Calculated properties

| formula | space group | case | functional | remark | work function [eV] |
|---|---|---|---|---|---|
| Mg3 Pt7 | - | slab cut parallel to the (100) plane, approximately 14 Å thick, {110} in cubic notation | r2SCAN | - | 4.11 |
| Ag1 Bi1 Mg1 | - | slab cut parallel to the (110) plane, ~12 Å thick | BEEF-vdW | - | 4.25 |
| Re1 S4 Zr1 | C2/m, No. 12 | two-dimensional (2D) nanosheet, 1L | r²SCAN+rVV10 | - | 5.84 |
| Ag3 Al1 Au4 | P4/mmm, No. 123 | (110) face, 8.4 Å thin film | HSE06 | doubtful | 4.45 |
| UFeAs2 | P4/nmm | (100) surface, 3.9 Å film | PBEsol | doubtful | 4.46 |
| Nb1 Si6 Ta1 W1 | Fmm2, No. 42 | (100) face, 9.2 Å thin film | optB88-vdW | - | 4.42 |
| As2 Ni7 Te1 | I4/mmm, No. 139 | (100) face, 7.6 Å thin film | BEEF-vdW | - | 4.88 |
| Mo1 S2 Te2 Zr1 | Cm, No. 8 | two-dimensional (2D) nanosheet, 2 monolayers | HSE06+D3(BJ) | doubtful | 6.02 |
| Al1 Au5 Zn4 | P4/mmm, No. 123 | (110) face, 6.7 Å thin film | HISS | - | 4.76 |
| Hf2Nb2Zn | I4/mmm | (101) surface, 9.8 Å film | MS-B86bl | - | 3.26 |
| Co1 Ni2 Ru3 | Cm, No. 8 | (010) face, 5.2 Å thin film | r2SCAN | doubtful | 4.54 |
| Ca1 Ge2 Pd1 Pt1 | I-4m2, No. 119 | (100) face, 6.4 Å thin film | optB88-vdW | - | 4.10 |
| Cu2 Sn3 | R-3c, No. 167 | (0001) face, 7.9 Å thin film | HSE06 | - | 3.88 |
| Sc4 Se1 Te4 | C2/m, No. 12 | (110) face, 11.3 Å thin film | r2SCAN | - | 3.73 |
| Cr1 Ge1 Zr1 | P-62m, No. 189 | (10-10) face, 11.7 Å thin film | PBEsol | - | 3.78 |
| C4 Ni1 Sc3 | Immm, No. 71 | (100) face, 6.8 Å thin film | r2SCAN | - | 3.79 |
| In1 Ti4 | - | slab cut parallel to the (010) plane, t_film ≈ 8 Å, surface ∥ parent {001}_tet, Al replacing the outermost In | PBEsol | - | 3.86 |
| PtIn2 | - | (101) film, about 11 Å thick, with Cd for the outermost In | PBEsol | - | 4.40 |
| NaZrS2 | R-3m | (11-20) surface, 7.2 Å film | r²SCAN+SOC | - | 3.51 |
| Ba4 Cu1 Pd1 Zn2 | P-6m2, No. 187 | (11-20) face, 4.5 Å thin film | r2SCAN | - | 2.36 |
| Al2 Ba2 Zn1 | Immm, No. 71 | (010) face, 10.3 Å thin film | EV93 | - | 3.01 |
| Y3C2 | - | (11-20) film, about 7 Å thick | PBEsol | - | 2.52 |
| HfNb2Sn | P21/m | (010) surface, 7.2 Å film | PBEsol | - | 3.96 |
| perovskite CaCrO3 | - | (001) face, 10.5 Å thin film | optPBE-vdW | not the ground state | 4.95 |